Calculated properties

isolated Rh adatom at a close-packed step of the Rh(100) surface by r2SCAN+rVV10 (remark: the program warned about an electronic state; the slab's magnetism may be an artefact) -> adsorption energy difference between the foot of the step and the terrace (step minus terrace, negative if the step is favored) -0.401 eV
single Ru adatom at a close-packed step of Cu(100) by r2SCAN+rVV10 (remark: the adatom is metastable, as it's lower once it enters or rearranges the surface) -> adsorption energy difference between the foot of the step and the terrace (step minus terrace, negative if the step is favored) -0.606 eV